Computed values

Ga<sub>2</sub>O<sub>3</sub> (amorphous), O atom (bonded to 3 Ga at 1.85 to 1.95 Å) (the 2nd highest in coupling of 4 such), quenched sample no. 7, free of defects; HSE06 on r2SCAN geometries (remark: such values missed their lab check; a learned potential made the glass); nuclear quadrupole coupling constant C_Q of ¹⁷O 5.75 MHz
the reaction NH3* → NH2* + H* on Mo(110) precovered with 6.2 I per nm², 1.12 nm² cell; harmonic transition-state theory on RPBE//rev-vdW-DF2 (remark: any barrier to entering the layer is left out); decadic logarithm of the reactive sticking coefficient at 300 °C in the absence of blocking by the layer -10.7
conversion of adsorbed CH<sub>3</sub>OH to adsorbed CH<sub>2</sub>OH plus adsorbed hydrogen on Ru(0001) covered beforehand by 1.3 DMBD per nm², 1.59 nm² cell, dmbd: 2,3-dimethylbutadiene; optB88-vdW//rev-vdW-DF2 (remark: the same calculation in rev-vdW-DF2 missed its lab check on clean surfaces' barriers); activation energy from the adsorbed reactant 0.79 eV; reverse barrier height, E<sub>b</sub>,rev, from products at infinite separation on the surface 0.85 eV
zinc-blende GaAs [F-43m], As on Ga's site next to Be on Ga's site, charge 0, spin 1/2, about Cs symmetry, nucleus: Ga with 4 As at 2.45 to 2.46 Å, 14.16 Å from the atom with the most spin; HSE06 (remark: the isotropic part lacks core polarization); gallium-69 contact hyperfine constant 31.1 MHz; dipolar hyperfine coupling T(⁶⁹Ga) (A∥ = A<sub>iso</sub> + 2T) -0.43 MHz
α-quartz SiO<sub>2</sub>(10-10) with 7.6 vicinal silanols per nm², etch step (*O)3Si(OH) + H2O(g) + H2O(g) → (*O)2Si(OH)2 + *OH + H2O(g) (H2O breaking the Si-O back bond, with a second H2O as the proton's relay), simulation cell of 1.31 nm²; r2SCAN+rVV10 (remark: this method missed its lab check on barriers; a lower path may exist); E(TS) − E(adsorbed reactants) 2.34 eV; energy of the transition state with respect to the infinitely separated reactants 1.01 eV; reverse barrier from the adsorbed products 0.15 eV
the aqueous cleavage of the Ge-S bond of Ge(OH)3-SGeH3 (a cluster model of sulfur-passivated germanium) by HF, 3 further explicit waters, etchant at 1 mol/L, associative path; r2SCAN-D4/SMD//B3LYP-D4 (remark: this method missed its lab check; the change with temperature is unreliable); log10 of the Eyring rate constant per bond (s⁻¹) at 80 °C and 1 M etchant 3.1
gaseous GeHI2, name: diiodogermyl radical; binary-encounter-Bethe (BEB) theory on G0W0 levels//ωB97X-D3(BJ) (remark: not checked against measurements); electron-impact total ionization cross section (TICS) at 70 eV 15.1 Å²; electron-impact total ionization cross section (TICS) at 100 eV 13.6 Å²; electron-impact total ionization cross section (TICS) at 200 eV 9.70 Å²; electron-impact total ionization cross section (TICS) at 500 eV 5.24 Å²; electron-impact total ionization cross section (TICS) at 1000 eV 3.07 Å²
pristine (001) facet of m-HfO<sub>2</sub>, C atom (in C5HF6O2; bonded to O and 2 C, and to O of the surface) of reacted hexafluoroacetylacetone (enol) (split into C5HF6O2 (on Hf and O) and H (on O)), θ = 0.95 nm⁻²; r2SCAN ΔSCF on r2SCAN+rVV10 geometries (remark: its lab check passed, but had no case like this; the surface is metastable, as it has a lower form; other products may be lower); C 1s binding energy (referenced to the vacuum level of the adsorbate-free surface, calibrated to one measured line) 293.91 eV
bare Ir(111), band of the symmetric C-H stretch of CH3 bonded to C (the lower in wavenumber of 2 such; one mode per cell) at the reacting site after the step ZnEt2 → ZnEt* + Et*, 1.0 nm² cell; PBEsol (remark: the product may have lower forms); mean bond distance of the stretching bonds 1.111 angstrom
the aqueous cleavage of the Si-O bond of SiF3-OSiH3 (a cluster model of SiO2) by OH⁻, 4 further explicit waters, etchant at 1 mol/L, associative path; r2SCAN-D4/SMD//B3LYP-D4 (remark: this method missed its lab check; in ωB97M-V/SMD it lies below a neighboring minimum, so is no barrier from that side); Gibbs free energy of TS3 (2 H transfers) relative to the separated reactants at 25 °C -28.5 kJ mol⁻¹; G(TS4) − G(separated reactants) for H transfer at 25 °C -29.3 kJ mol⁻¹
RhAl (rhodium aluminide) [Pm-3m, cubic], potassium on the aluminum site; RPBE on r2SCAN geometries (remark: not checked against measurements); solution energy of K relative to bulk K and bulk Al 5.58 eV
bare TiO<sub>2</sub> anatase (101) surface, C atom (bonded to 2 O and C) of intact adsorbed acetic acid, θ = 0.86 nm⁻²; r2SCAN ΔSCF on r2SCAN+rVV10 geometries (remark: less sure, as electrons probably drifted into a level that the hole pulls down); C 1s binding energy (referenced to the vacuum level of the adsorbate-free surface, calibrated to one measured line) 294.90 eV
4H-carborundum [P6<sub>3</sub>mc, hexagonal], complex of magnesium on the silicon site and boron on the silicon site, 4H polytype, charge -2, spin 1/2, on the quasi-cubic site of Si and the quasi-cubic site of Si, about C1 symmetry, nucleus: Mg with 4 C at 2.07 to 2.20 Å, part of the defect, 2.2 Å from the atom with the most spin; PBEsol on HSE06 geometries; e²qQ/h for ²⁵Mg 11.9 MHz; Voronoi spin population of the atom 0.056 electrons
Al<sub>0.5</sub>Ga<sub>0.5</sub>N (10-10) surface, otherwise clean, reaction CH3* + H* → CH4(g) (recombinative desorption) at two bonded surface atoms (Ga-CH3 and N-H), A = 1.27 nm² per surface cell; transition-state theory on rev-vdW-DF2//r2SCAN+rVV10 (remark: r2SCAN+rVV10 missed its lab check on barriers; one random arrangement of the alloy); log k (base 10, s⁻¹), 700 °C 1.8; log k (base 10, s⁻¹), 900 °C 3.7; log k (base 10, s⁻¹), 1100 °C 5.1
In<sub>2</sub>O<sub>3</sub> (amorphous), O atom (neighbours In at 2.10 Å (which has 5 O), In at 2.20 Å (5 O), In at 2.22 Å (6 O), In at 2.23 Å (6 O)), sample 7, generated by quenching, no defect introduced, smeared by 1 eV, energy axis anchored to the peak position measured for ZnO; LAK with a full core hole on r2SCAN geometries (remark: not checked against measurements; a learned potential made the glass); σ<sub>peak</sub> (O K-edge absorption, 1st of 4 peaks) 0.85 Mb; O K-edge absorption cross section at the 2nd of 4 peaks 0.95 Mb; O K-edge XAS peak height (absolute cross section, 3rd of 4 peaks) 0.47 Mb; O K-edge absorption cross section at the 4th of 4 peaks 0.38 Mb
amorphous In-Ga-Zn-O (In:Ga:Zn = 1:4:1), Ga atom (bonded to 4 O at 1.81 to 1.92 Å) (the higher in coupling of 2 such), quenched sample no. 7, free of defects; r2SCAN (remark: such values missed their lab check; a learned potential made the glass); ⁷¹Ga quadrupolar coupling constant C_Q 15.5 MHz; η<sub>Q</sub> 0.51
gadolinium-doped tetragonal HfO<sub>2</sub> (space group P42/nmc) with Gd on 6.25% of its cation sites and compensating vacancies on 1.56% of its O sites, Hf<sub>30</sub>Gd<sub>2</sub>O<sub>63</sub> SQS supercell, one configuration, matched to the polar phase's (001) plane at -1% biaxial strain, own lowest-energy orientation; r2SCAN+rVV10 (remark: the tetragonal cell is distorted, and is tetragonal only on average); effective coordination number of Gd 7.6; mean bond distance of Gd to its bonded neighbours 2.336 angstrom
[Bi(C<sub>3</sub>H<sub>4</sub>N<sub>2</sub>)<sub>2</sub>(H<sub>2</sub>O)<sub>6</sub>]³⁺(aq), distorted dodecahedral, singlet, ligand bound by 2 ring N, protonated at ring N ×2; ligand, in any protonation state: pyrazole; ωB97M-V/SMD//B3LYP-D4 with no outer waters; Bi partial atomic charge (IAO) 1.75 e; mean intrinsic atomic orbital charge per pyrazole ligand 0.25 e; average intrinsic atomic orbital (IAO) charge per coordinated water molecule 0.12 e; q<sub>IAO</sub>(most positive H) 0.435 e
a-In-Ga-O (cation ratio In:Ga = 1:5), mean spectrum of 8 random O atoms, sample 8, generated by quenching, no defect introduced, smeared by 1 eV, energy axis anchored to the peak position measured for ZnO; LAK with a full core hole on r2SCAN geometries (remark: not checked against measurements; a learned potential made the glass); absorption cross-section at the only O K-edge peak 1.07 Mb
bare TiSi<sub>2</sub> (001) substrate (C54 phase), P atom (bonded to 3 Cl, and to Ti of the surface) of intact adsorbed PCl3, θ = 0.64 nm⁻²; PBEsol ΔSCF on r2SCAN+rVV10 geometries (remark: not checked against measurements; the thin slab distorts; the surface is metastable, as it has a lower form; at best metastable, as a reacted form is lower); work-function-corrected P 2p3/2 binding energy shift vs. P with 3 bonded Cl neighbours in PCl<sub>3</sub> vapour (Φ of the adsorbate-free surface added) -4.01 eV
Ni<sub>30</sub>Al<sub>45</sub>O<sub>25</sub> in the amorphous state, melt-quenched, frozen ions; PBEsol + Kubo-Greenwood (remark: the same calculation in r2SCAN missed its lab check on glasses; its elements have begun to separate, so it may depend on the cell's size; a learned potential made the glass); residual resistivity 250 μΩ-cm
clean AlN(10-10), W atom (bonded to 6 C) of intact adsorbed W(CO)6, θ = 1.08 nm⁻²; r2SCAN+rVV10 (remark: at best metastable, as a reacted form is lower; a bond of the surface opens); shortest W-C bond distance 1.95 angstrom; maximum bond distance r<sub>max</sub>(W–C) 2.22 angstrom; Δz above the uppermost heavy atom of the adsorbate-free surface 3.0 angstrom
bare Pt(111), reaction SiH4 → SiH3* + H* (dissociative adsorption), 1.07 nm² cell; r2SCAN+rVV10 (remark: not checked against measurements; its electronic state is in doubt); best-site reaction energy, separated reactants to product (best of the sites found) -1.98 eV
Si2N2O [Cmc21], Mn on Si's site, net spin 4 μB at charge -1 and 5 μB at charge -2; HISS (remark: from an extrapolated curve; such barriers missed their lab check, and real ones can be far lower); classical hole capture barrier at charge -2 from the configuration coordinate diagram 1.89 eV
adsorbate-free Al(111), reaction CoCp2 → Co(C5H5)* + C5H5* (dissociative adsorption), A = 1.10 nm² per surface cell; rev-vdW-DF2//r2SCAN+rVV10 (remark: not checked against measurements); binding energy before reaction (negative if bound) -0.82 eV; reaction energy from separated reactants to product -1.76 eV; best-site reaction energy, separated reactants to product (best of the sites found) -2.40 eV
TaN (tantalum(III) nitride) [P-6m2, hexagonal], iron diffusion via vacancies, N-site substitutional–vacancy pair, vacancy also on the N site; PBEsol on r2SCAN geometries (remark: not checked against measurements; may not be converged with the cell's size); solute–vacancy binding energy (positive = attractive) 2.48 eV
α-aluminum(III) oxide, calcium on the aluminum site, charge +2, spin 3/2, about C3 symmetry, nucleus: Al with 6 O at 1.80 to 2.04 Å, 2.0 Å from the atom with the most spin, mean of 3 alike; HSE06 (remark: the ground state is unsure; the isotropic part lacks core polarization); a<sub>iso</sub>(²⁷Al) -5.16 MHz; ²⁷Al anisotropic hyperfine constant b (A∥ = a + 2b) -0.22 MHz
V_O near the interfaces of SiO<sub>2</sub> on the two polar faces of 4H-SiC, 5.2 Å into the amorphous SiO2 from interface 1, the Si face, (0001), of 4H-SiC against SiO2, total charge 0, reaction: Si-Si + NH3 → Si-NH2 + H-Si; r2SCAN (remark: one path at one site in one model; an end point may not be fully relaxed; more than one step, with one saddle converged; the path dips below its start; the reactants have a lower arrangement; only H's modes are counted, with one too many at the saddle; not checked against measurements); ZPE correction to E<sub>a</sub>,fwd with ordinary hydrogen (protium) -0.043 eV; ΔZPE of the forward barrier for D -0.031 eV; zero-point shift of the backward barrier, protium 0.045 eV; zero-point contribution to the barrier of the back reaction with deuterium 0.032 eV; reaction-energy shift from zero-point motion for ¹H -0.089 eV; zero-point vibrational energy (ZPVE) correction to the energy of reaction, deuterium case -0.063 eV
1L MoS<sub>2</sub> covered by amorphous HfO<sub>2</sub>, O vacancy (charge +2; 5.1 Å into the amorphous HfO2 from the interface; nearest its centre are O at 1.9 Å, O at 2.0 Å and Hf at 2.2 Å) in a stack; PBEsol on HSE06+D3(BJ) geometries (remark: atoms' shifts narrowly missed their lab check; one small model of the interface; includes a wider rearrangement of the stack); initial-state O 1s binding energy shift due to the defect, for a single atom 1.9 Å from the defect centre 0.59 eV; initial-state O 1s binding energy shift due to the defect, for a single atom 2.0 Å from the defect centre 0.39 eV; initial-state Hf 4f binding energy shift due to the defect, for a single atom 2.2 Å from the defect centre 0.38 eV; initial-state O 1s binding energy shift due to the defect, for a single atom 2.3 Å from the defect centre 0.63 eV; initial-state Hf 4f binding energy shift due to the defect, for a single atom 2.3 Å from the defect centre 0.33 eV; change in O 1s binding energy on introducing the defect (initial-state model, single atom, lower in value of 2 kinds of site 2.4 Å from the defect centre) 0.24 eV
otherwise bare Ge(001)-(2×1), reaction CH3* + H* → CH4(g) (recombinative desorption) at neighbouring atoms of two dimers in one row (Ge-CH3 and Ge-H), A = 2.56 nm² per surface cell; HSE06-D3(BJ)//r2SCAN+rVV10 (remark: not checked against measurements); reaction energy ΔE<sub>r</sub> to the isolated products 0.61 eV; reaction energy ΔE before by-product desorption, products adsorbed 0.61 eV; product desorption energy 0.00 eV
a free-standing (-111) film of 6 cation layers cut from monoclinic (P21/c) ZrO2, with 2 H2O taken up on each face, doped with 2 La for Zr and 1 O vacancy per 44 Å² cell, dopants in the second cation layer; one-shot HSE06 on r2SCAN+rVV10 orbitals and geometries (remark: the same calculation in r2SCAN+rVV10 missed its lab check); energy change on moving La from the middle of the film to the given site (negative if favorable) -0.264 eV per La
a free-standing (001) film of 6 cation layers cut from polar orthorhombic (Pca21) Hf0.5Zr0.5O2, polar axis c, Hf and Zr in alternate planes, 1×2 cell, with 2 × (OH⁻ added on the positive face and H⁺ added on the negative face), doped with 2 Ga for Hf and 1 O vacancy per 53 Å² cell, dopants in the outermost cation layer at the polarization's positive face; one-shot HSE06 on r2SCAN+rVV10 orbitals and geometries (remark: the same calculation in r2SCAN+rVV10 missed its lab check; the doped film is only metastable with the dopants in the middle; includes a lasting rearrangement of the host with the dopants in the middle; includes a rearrangement of a face with the dopants in the middle); segregation energy of Ga from the film's middle, negative if favorable -0.534 eV per Ga